Calculated properties

Task: estimate the r2SCAN on r2SCAN+rVV10 geometries result for a Cl atom (bonded to Si; Cl-Si 2.05 Å; one of 2 alike) of intact adsorbed Si2Cl6 on clean C54-TiSi₂(001) slab (adsorbate coverage of 0.64 per nm²) (remark: the thin slab distorts; the surface is metastable, as it has a lower form; partly dissociated, with a bond stretched by over 18%; at best metastable, as a reacted form is lower; a bond of the surface opens).
Answer: initial-state Bader charge of Cl (no core hole) -0.72 e and difference between the highest and lowest initial-state Cl 2p3/2 shifts of like atoms 0.13 eV

Q: What does r2SCAN on r2SCAN+rVV10 geometries give for a Cl atom (in Cl3MoO; bonded to Mo, and to Ir of the surface; Cl-Mo 2.38 Å, Cl-surface Ir 2.42 Å) of reacted MoOCl4 (split into Cl3MoO (on Ir) and Cl (on Ir)) on clean Ir(111) surface (adsorbate coverage of 0.98 per nm²) (remark: other products may be lower)?
A: The initial-state Bader charge of Cl (no core hole) is -0.43 e, the Bader charge on Cl in the core-hole state, including the charge of the hole is 0.01 e and the Bader electrons gained by the adsorbate upon core-hole creation (overestimates the charge transfer) is 0.73.

Q: What does r2SCAN on r2SCAN+rVV10 geometries give for a Cl atom (bonded to 3 Mo of the surface; one of 2 alike) of reacted SOCl2 (split into S (on Mo), O (on Mo) and 2 × Cl (on Mo)) on clean Mo(110) surface (adsorbate coverage of 0.89 per nm²) (remark: other products may be lower)?
A: The initial-state Bader charge of Cl (no core hole) is -0.64 e, the Bader charge on Cl in the core-hole state, including the charge of the hole is -0.12 e, the Bader electrons gained by the adsorbate upon core-hole creation (overestimates the charge transfer) is 0.50 and the difference between the highest and lowest initial-state Cl 2p3/2 shifts of like atoms is 0.07 eV.

Task: estimate the r2SCAN on r2SCAN+rVV10 geometries result for a Cl atom (in BCl2H5HfN3; bonded to B; one of 2 alike) of the adsorbed product of the step Hf-N-H* + BCl3 → Hf-N-BCl2* + HCl (earlier: HfCl4 binds at N-H and loses Cl as HCl, then NH3 replaces the grafted group's Cl with NH2, releasing HCl (three times)) on β-Si3N4(0001) with 6.0 NH2 and 6.0 NH per nm² (coverage 0.67 per nm²) (remark: the product may have lower forms).
Answer: initial-state Bader charge of Cl (no core hole) -0.76 e, Bader charge on Cl in the core-hole state, including the charge of the hole 0.02 e, Bader electrons gained by the adsorbate upon core-hole creation (overestimates the charge transfer) 0.14 and difference between the highest and lowest initial-state Cl 2p3/2 shifts of like atoms 0.13 eV

Q: What does r2SCAN on r2SCAN+rVV10 geometries give for a Cl atom (bonded to Si of the surface) of reacted SiMeCl3 (split into CH3Cl2Si (on Ni and Si) and Cl (on Si)) on bare NiSi(010), in the setting Pnma, whose b is the shortest axis (coverage 0.89 per nm²) (remark: the thin slab distorts; the surface is metastable, as it has a lower form; other products may be lower)?
A: The initial-state Bader charge of Cl (no core hole) is -0.77 e, the Bader charge on Cl in the core-hole state, including the charge of the hole is -0.09 e and the Bader electrons gained by the adsorbate upon core-hole creation (overestimates the charge transfer) is 0.44.

Q: What does r2SCAN on r2SCAN+rVV10 geometries give for a surface Cl atom (bonded to Al of the adsorbate; 2.6 Å above the adsorbate-free surface's top heavy atom) beside reacted AlMe3 (split into C2H6AlCl (with Cl from the slab, with no bond to the surface) and CH3 (on Si)) on Cl/Si(100)-(2×1) (1 ML, one Cl per dimer atom) (adsorbate coverage of 0.85 per nm²) (remark: other products may be lower)?
A: The initial-state Bader charge of Cl (no core hole) is -0.82 e and the Bader charge on Cl in the core-hole state, including the charge of the hole is 0.01 e.

Q: What does r2SCAN on r2SCAN+rVV10 geometries give for a Cl atom (in a molecule with no bond to the surface; bonded to Hf; accepting 2 H bonds from O) of intact adsorbed HfCp2Cl2 on amorphous SiO₂ surface at a coverage of 4.1 OH per nm² (adsorbate coverage of 0.69 per nm²) (remark: one small patch, and a learned potential made the glass; the surface is metastable, as it has a lower form)?
A: The initial-state Bader charge of Cl (no core hole) is -0.68 e, the Bader charge on Cl in the core-hole state, including the charge of the hole is 0.02 e and the Bader electrons gained by the adsorbate upon core-hole creation (overestimates the charge transfer) is 0.10.

Task: estimate the r2SCAN on r2SCAN+rVV10 geometries result for a Cl atom (bonded to 3 Cu of the surface) of reacted SiCl2 (split into ClSi (on Cu) and Cl (on Cu)) on clean Cu(111) surface (adsorbate coverage of 1.14 per nm²) (remark: other products may be lower).
Answer: initial-state Bader charge of Cl (no core hole) -0.54 e, Bader charge on Cl in the core-hole state, including the charge of the hole -0.03 e and Bader electrons gained by the adsorbate upon core-hole creation (overestimates the charge transfer) 0.55

Q: What does r2SCAN on r2SCAN+rVV10 geometries give for a Cl atom (bonded to In) of intact adsorbed InCl3 on bare CoSi₂(111) slab whose topmost trilayer is Si–Co–Si (adsorbate coverage of 0.91 per nm²) (remark: at best metastable, as a reacted form is lower; a charge-transfer final state, so the main line may lie higher)?
A: The Bader charge on Cl in the core-hole state, including the charge of the hole is 0.06 e and the Bader electrons gained by the adsorbate upon core-hole creation (overestimates the charge transfer) is 0.63.

Q: What does r²SCAN give for diffusion of interstitial chlorine in rhodium aluminide (space group Pm-3m, no. 221) (at the top of the highest barrier on the 3D diffusion pathway, 4 Al and 2 Rh neighboring Cl)?
A: The QTAIM atomic charge q(Cl) is -1.09 e and the chlorine atomic volume V from Bader partitioning is 14.8 Å³.

Q: What does r2SCAN on r2SCAN+rVV10 geometries give for a Cl atom (in Cl3Hf; bonded to Hf, and to 2 La of the surface) of the adsorbed product of the step HfCl4 → HfCl3* + Cl* on La₂O₃(0001) (hexagonal phase, clean surface) (adsorbate coverage of 0.83 per nm²) (remark: the product may have lower forms)?
A: The initial-state Bader charge of Cl (no core hole) is -0.75 e.

Q: What does r2SCAN on r2SCAN+rVV10 geometries give for a Cl atom (in BCl2; bonded to B; Cl-B 1.75 Å) of reacted BCl3 (split into BCl2 (on O) and Cl (on Al)) on non-crystalline Al₂O₃ carrying 7.2 fluorine atoms per nm² of surface (adsorbate coverage of 0.90 per nm²) (remark: one small patch, and a learned potential made the glass; the surface is metastable, as it has a lower form; other products may be lower)?
A: The initial-state Bader charge of Cl (no core hole) is -0.70 e, the Bader charge on Cl in the core-hole state, including the charge of the hole is 0.07 e and the Bader electrons gained by the adsorbate upon core-hole creation (overestimates the charge transfer) is 0.15.

Task: estimate the r2SCAN on r2SCAN+rVV10 geometries result for a Cl atom (bonded to Ta) of intact adsorbed TaCl5 on clean Rh(111) surface (adsorbate coverage of 1.01 per nm²).
Answer: initial-state Bader charge of Cl (no core hole) -0.56 e

Q: What does r2SCAN on r2SCAN+rVV10 geometries give for a Cl atom (bonded to Al; one of 2 alike) of gaseous dichloro(methyl)aluminium (AlMeCl2) (gas phase, single molecule)?
A: The initial-state Bader charge of Cl (no core hole) is -0.81 e and the Bader charge on Cl in the core-hole state, including the charge of the hole is 0.04 e.

Q: What does r2SCAN on r2SCAN+rVV10 geometries give for a Cl atom (bonded to Si, and to Zr of the surface) of intact adsorbed SiMe3Cl on ZrO₂(-111) (monoclinic, hydroxylated, bridging OH at 4.5 nm⁻²) (adsorbate coverage of 0.75 per nm²) (remark: at best metastable, as a reacted form is lower)?
A: The initial-state Bader charge of Cl (no core hole) is -0.78 e, the Bader charge on Cl in the core-hole state, including the charge of the hole is -0.02 e and the Bader electrons gained by the adsorbate upon core-hole creation (overestimates the charge transfer) is 0.09.

Task: estimate the r2SCAN on r2SCAN+rVV10 geometries result for a Cl atom (bonded to Al, and to Ti of the surface; one of 3 alike) of intact adsorbed AlCl3 on bare TiN(100) (coverage 0.86 per nm²).
Answer: initial-state Bader charge of Cl (no core hole) -0.81 e, Bader charge on Cl in the core-hole state, including the charge of the hole -0.10 e, Bader electrons gained by the adsorbate upon core-hole creation (overestimates the charge transfer) 0.37 and difference between the highest and lowest initial-state Cl 2p3/2 shifts of like atoms 0.07 eV

Q: What does r2SCAN on r2SCAN+rVV10 geometries give for a Cl atom (bonded to 3 Ru of the surface) of reacted SiHCl3 (split into Cl2Si (on Ru), H (on Ru) and Cl (on Ru)) on bare Ru(0001) (coverage 0.99 per nm²) (remark: other products may be lower)?
A: The initial-state Bader charge of Cl (no core hole) is -0.46 e, the Bader charge on Cl in the core-hole state, including the charge of the hole is -0.02 e and the Bader electrons gained by the adsorbate upon core-hole creation (overestimates the charge transfer) is 0.62.

Task: estimate the r2SCAN on r2SCAN+rVV10 geometries result for a Cl atom (bonded to Mo, and to Mg of the surface) of intact adsorbed MoO2Cl2 on clean (100)-oriented MgO surface (adsorbate coverage of 0.71 per nm²) (remark: a bond of the surface opens).
Answer: initial-state Bader charge of Cl (no core hole) -0.66 e, Bader charge on Cl in the core-hole state, including the charge of the hole 0.02 e and Bader electrons gained by the adsorbate upon core-hole creation (overestimates the charge transfer) 0.18

Q: What does r2SCAN on r2SCAN+rVV10 geometries give for a Cl atom (bonded to In) of gaseous chlorodimethylindium (InMe2Cl) (gas phase, single molecule)?
A: The initial-state Bader charge of Cl (no core hole) is -0.66 e and the Bader charge on Cl in the core-hole state, including the charge of the hole is 0.09 e.

Q: What does r2SCAN on r2SCAN+rVV10 geometries give for a Cl atom (bonded to 2 Al; one of 2 alike) of gaseous aluminium trichloride dimer (Al2Cl6) (gas phase, single molecule)?
A: The initial-state Bader charge of Cl (no core hole) is -0.81 e and the Bader charge on Cl in the core-hole state, including the charge of the hole is -0.03 e.

Task: estimate the r2SCAN on r2SCAN+rVV10 geometries result for a Cl atom (bonded to Si of the surface) of reacted HCl (split into Cl (on Si) and H (on Ge)) on uncovered (100) face of Si₀.₅Ge₀.₅, reconstructed into asymmetric dimers with primitive (2×2) periodicity (adsorbate coverage of 0.82 per nm²) (remark: one random arrangement of the alloy; other products may be lower).
Answer: initial-state Bader charge of Cl (no core hole) -0.76 e, Bader charge on Cl in the core-hole state, including the charge of the hole -0.03 e and Bader electrons gained by the adsorbate upon core-hole creation (overestimates the charge transfer) 0.26

Q: What does r²SCAN give for interstitial Cl in PtAl2 (space group Fm-3m) (another low site, Cl takes a site of Al and pushes that atom out, Cl next to 4 Pt and 4 Al, host Al displaced off the lattice sites, 0.41 Å from the nearest ideal Al site)?
A: The QTAIM atomic charge q(Cl) is -0.61 e and the chlorine atomic volume V from Bader partitioning is 19.0 Å³.

Task: estimate the r2SCAN on r2SCAN+rVV10 geometries result for a Cl atom (bonded to Ti, and to Hf of the surface; one of 3 alike) of intact adsorbed TiCl4 on clean m-HfO₂(-111) (adsorbate coverage of 0.76 per nm²).
Answer: initial-state Bader charge of Cl (no core hole) -0.62 e, Bader charge on Cl in the core-hole state, including the charge of the hole 0.05 e, Bader electrons gained by the adsorbate upon core-hole creation (overestimates the charge transfer) 0.20 and difference between the highest and lowest initial-state Cl 2p3/2 shifts of like atoms 0.27 eV

Task: estimate the r2SCAN on r2SCAN+rVV10 geometries result for a Cl atom (bonded to Ti; accepting an H bond from O; one of 3 alike) of intact adsorbed TiCl4 on amorphous InGaZnO₄ surface at a coverage of 6.9 OH per nm² (adsorbate coverage of 0.86 per nm²) (remark: one small patch, and a learned potential made the glass; the surface is metastable, as it has a lower form; a bond of the surface opens).
Answer: initial-state Bader charge of Cl (no core hole) -0.60 e, Bader charge on Cl in the core-hole state, including the charge of the hole 0.08 e, Bader electrons gained by the adsorbate upon core-hole creation (overestimates the charge transfer) 0.22 and difference between the highest and lowest initial-state Cl 2p3/2 shifts of like atoms 0.06 eV